{"formula": "VNb2B6", "sg": "R-3m", "xc": "rSCAN", "remark": "doubtful: it includes the strain energy of another functional's geometry", "energy of mixing from VB2 and NbB2 in the P6/mmm structure [meV/atom]": 30.01}